Computed values

With r²SCAN+rVV10, we obtain for a free-standing (001) slab of tetragonal (P42/nmc) ZrO₂ with 8 cation layers (Miller indices refer to a 3.6 × 3.6 × 5.2 Å cell, 2 O per 26 Å² cell on each surface replaced by 2 F each) (remark: not checked against measurements; the film left that phase as it relaxed, and what it became depends on the search) a distance between cation planes 1 and 2, counting inward from the surface (average of top and bottom faces) of 2.571 Å, a distance between cation planes 2 and 3, counting inward from the surface (average of top and bottom faces) of 2.547 Å, a distance between cation planes 3 and 4, counting inward from the surface (average of top and bottom faces) of 2.550 Å and a distance between cation planes 4 and 5, counting inward from the surface (average of top and bottom faces) of 2.550 Å.
Calculations on a slab model of the orthorhombic Pca21 HfO₂ (010) surface (free-standing, 6 cation layers) (biaxially strained by -3%, bare surfaces, polar axis [001]) with r²SCAN+rVV10 (remark: not checked against measurements) yield a distance between cation planes 1 and 2, counting inward from the surface (average of top and bottom faces) of 2.635 Å, a distance between cation planes 2 and 3, counting inward from the surface (average of top and bottom faces) of 2.732 Å and a distance between cation planes 3 and 4, counting inward from the surface (average of top and bottom faces) of 2.395 Å.
Calculations on a slab model of the orthorhombic Pca21 Hf₀.₅Zr₀.₅O₂ (011) surface (free-standing, 8 cation layers) (polar axis c, Hf and Zr in alternate planes, at +1.5% biaxial strain, bare, faces named by its polarization as cut) with r²SCAN+rVV10 (remark: not checked against measurements; the film left that phase as it relaxed, and what it became depends on the search) yield a cation sublattice layer spacing L1–L2 (L1 at the positive face of the polarization P) of 1.079 Å, a cation sublattice layer spacing L2–L3 (L1 at the positive face of the polarization P) of 2.517 Å, a cation sublattice layer spacing L3–L4 (L1 at the positive face of the polarization P) of 1.218 Å, a cation sublattice layer spacing L4–L5 (L1 at the positive face of the polarization P) of 2.430 Å, a cation sublattice layer spacing L5–L6 (L1 at the positive face of the polarization P) of 1.218 Å and a cation sublattice layer spacing L6–L7 (L1 at the positive face of the polarization P) of 2.518 Å.